Al on Si's site with added H near the interface of nitrided SiO2 on 4H-SiC(11-20), depth 2.1 Å in 4H-SiC, interface 1 by r2SCAN (remark: one site in one model; shallow levels aren't counted; its depth differs with its charge) -> charge state of lowest formation energy for E_F from E_v to E_c of 4H-SiC 0.00 e